Simulation summary

formula, symmetry, case, functional, remark, resistivity at 300 K [μΩ cm]
Ti3CN2, Cm, -, r2SCAN meta-GGA, doubtful, 169.4
MgHfNi4, F-43m, -, DFT (PBEsol), -, 24.9
Ti6PtAu, Pm-3, lattice parameters set to Ti6PtIn values, r2SCAN meta-GGA, -, 68.7
ZrNbCSn, P-3m1, -, r2SCAN meta-GGA, -, 23.9